DFT results

## amorphous SiO2 with 4.1 OH per nm², F atom (in F2Si; bonded to Si; one of 2 alike) of reacted SiF2 (inserted into a surface Si-O bond), coverage 0.69 per nm²
r2SCAN+rVV10 results
remark: one small patch, and a learned potential made the glass; the surface is metastable, as it has a lower form; other products may be lower
F-Si bond distance: 1.58 Å
perpendicular height above the outermost heavy atom of the adsorbate-free substrate: 1.5 Å